Q: What does DFT (r2SCAN) give for the Σ99 (771)[1-10] symmetric tilt grain boundary in rock-salt MgO (remark: from thin grains and few k-points, so it can be tenths of an eV off; a lower structure may exist; may depend on the cell's size)?
A: The highest occupied level relative to the bulk valence band maximum is 0.53 eV and the lowest empty level relative to the bulk conduction band minimum is -0.48 eV.